DFT results

- one Ru atom on a free-standing trigonal-prismatic (1H) WS2 monolayer lacking one S atom in the upper face and the S atom directly beneath it: r²SCAN+rVV10 (remark: not checked against measurements; the saddle is unconfirmed) Eb for penetration through the sheet, from the landing site 3.44 eV
- one Ru atom on free-standing monolayer 1H-WSe2 with two Se vacancies, one in each face and as close as they can be: rev-vdW-DF2 on r²SCAN+rVV10 geometries (remark: not checked against measurements; leaving the opening costs more) Eb for penetration through the sheet, from the landing site 1.69 eV
- isolated Cu atom on unsupported graphene with a 21.8° tilt GB made up of five- and seven-membered rings: r²SCAN+rVV10 (remark: not checked against measurements) Eb for penetration through the sheet, from the landing site 5.04 eV
- Mo adatom on freestanding pristine 1H-WSe2 monolayer, biaxially stretched by 2%: rev-vdW-DF2 on r²SCAN+rVV10 geometries (remark: not checked against measurements; the top is a crossing of two electronic states; a trap on the path costs more to leave; assumes that the spin changes freely) Eb for penetration through the sheet, from the landing site 0.20 eV
- lone bismuth atom on a free-standing one-layer 1T-PtSe2 membrane with one missing Se atom in the top face: rev-vdW-DF2 on r²SCAN+rVV10 geometries (remark: not checked against measurements; may not be converged) out-of-plane diffusion barrier across the sheet from the top side, from the landing site 2.88 eV, energy barrier for penetration through the sheet from below, measured from the landing site 1.07 eV
- one Al atom on free-standing monolayer h-BN with a single N vacancy: RPBE on r²SCAN+rVV10 geometries (remark: not checked against measurements) out-of-plane diffusion barrier across the sheet from the top side, from the landing site 2.67 eV, energy barrier for penetration through the sheet from below, measured from the landing site 2.68 eV
- one Sb atom on a free-standing trigonal-prismatic (1H) TaS2 monolayer lacking one S atom in the upper face and the S atom directly beneath it: rev-vdW-DF2 (remark: not checked against measurements) Eb for penetration through the sheet, from the landing site 1.03 eV
- single Na atom on a suspended 1T-PtSe2 monolayer containing a single Pt vacancy: HSE06+rVV10 on r²SCAN+rVV10 geometries (remark: not checked against measurements) out-of-plane diffusion barrier across the sheet from the top side, from the landing site 1.20 eV, energy barrier for penetration through the sheet from below, measured from the landing site 1.16 eV
- one Ni atom on free-standing monolayer 1H-MoTe2 with two Te vacancies, one in each face and as close as they can be: HSE06+rVV10 on r²SCAN+rVV10 geometries (remark: not checked against measurements) Eb for penetration through the sheet, from the landing site 0.47 eV
- lone W atom on a substrate-free pristine 1H-TaS2 single layer: RPBE on rev-vdW-DF2 geometries (remark: not checked against measurements) Eb for penetration through the sheet, from the landing site 1.79 eV, activation energy for penetration of the sheet from its lowest-energy site 2.43 eV
- one Au atom on free-standing monolayer h-BN with a four-atom hole (one N and its three neighbours) whose 6 rim atoms are replaced by O: HSE06+rVV10 on r²SCAN+rVV10 geometries (remark: not checked against measurements) Eb for penetration through the sheet, from the landing site 1.15 eV
- one Y atom on free-standing monolayer 1T-TiS2 with two S vacancies, one in each face and as close as they can be: rev-vdW-DF2 on r²SCAN+rVV10 geometries (remark: not checked against measurements; the empty opening is metastable; assumes that the spin changes freely) Eb for penetration through the sheet, from the landing site 0.85 eV, activation energy for penetration of the sheet from its lowest-energy site 0.89 eV
- one Pb atom on unsupported monolayer h-BN with a di-vacancy defect: HSE06+rVV10 on r²SCAN+rVV10 geometries (remark: not checked against measurements; leaving the opening costs more) Eb for penetration through the sheet, from the landing site 2.27 eV
- one Ir adatom on free-standing monolayer 1H-MoS2 with two S vacancies, one per face at the closest possible separation, under 6% biaxial tensile strain: HSE06+rVV10 on r²SCAN+rVV10 geometries (remark: not checked against measurements; assumes that the spin changes freely) Eb for penetration through the sheet, from the landing site 0.31 eV
- free-standing h-BN monolayer with one N vacancy and one Br atom on its surface, the relaxed defect's two sides differ, and one is called the upper: RPBE-D3(0) on r²SCAN+rVV10 geometries (remark: r2SCAN+rVV10 missed the one such barrier measured; the atom probably desorbs more easily than it passes; assumes that the spin changes freely; partly strain, at r2SCAN+rVV10's lattice constant) barrier to pass through the sheet from where it lands (from above) 6.88 eV, barrier to pass through the sheet from where it lands (from below) 6.88 eV
- single Cd atom on bicrystalline freestanding monolayer h-BN, 21.8° tilt boundary, 5-7 ring structure with B-B bonds: RPBE on r²SCAN+rVV10 geometries (remark: not checked against measurements) out-of-plane diffusion barrier across the sheet from the top side, from the landing site 7.56 eV, energy barrier for penetration through the sheet from below, measured from the landing site 7.54 eV
- one Sn atom on free-standing monolayer 1H-MoS2 with O in place of both S atoms of one column: r²SCAN+rVV10 (remark: not checked against measurements; assumes that the spin changes freely) Eb for penetration through the sheet, from the landing site 5.54 eV
- Hf single atom on defective free-standing 1H-WS2 monolayer with a seven-atom vacancy (1 W + its 6 S neighbours): RPBE on r²SCAN+rVV10 geometries (remark: not checked against measurements; the empty opening is metastable; leaving the opening costs more) Eb for penetration through the sheet, from the landing site 0.26 eV
- one Au atom on free-standing graphene with a single C vacancy: RPBE on r²SCAN+rVV10 geometries (remark: not checked against measurements) Eb for penetration through the sheet, from the landing site 2.72 eV
- one Rh atom on free-standing 1H-MoS2 single layer with one column of S (upper and lower) substituted by O: rev-vdW-DF2 on r²SCAN+rVV10 geometries (remark: not checked against measurements) Eb for penetration through the sheet, from the landing site 3.09 eV
- single Ta adatom on a free-standing pristine 1T-HfSe2 monolayer: rev-vdW-DF2 on r²SCAN+rVV10 geometries (remark: not checked against measurements) Eb for penetration through the sheet, from the landing site 1.30 eV
- single Au atom on freestanding InSe monolayer with one Se vacancy in the top Se layer: r²SCAN+rVV10 (remark: not checked against measurements) out-of-plane diffusion barrier across the sheet from the top side, from the landing site 2.25 eV, energy barrier for penetration through the sheet from below, measured from the landing site 0.03 eV
- lone Ti atom on unsupported monolayer 1H-MoS2 with one S vacancy on the upper face, under 6% in-plane biaxial tension: r²SCAN+rVV10 (remark: not checked against measurements; leaving the opening costs more) out-of-plane diffusion barrier across the sheet from the top side, from the landing site 0.83 eV, energy barrier for penetration through the sheet from below, measured from the landing site 0.83 eV, activation energy for penetration of the sheet from its lowest-energy site 0.93 eV
- Cu adatom on free-standing single-layer 1H-MoS2 with a 21.8° tilt boundary of 5- and 7-fold rings containing Mo-Mo bonds: HSE06+rVV10 on r²SCAN+rVV10 geometries (remark: not checked against measurements; leaving the opening costs more) Eb for penetration through the sheet, from the landing site 1.14 eV, activation energy for penetration of the sheet from its lowest-energy site 1.18 eV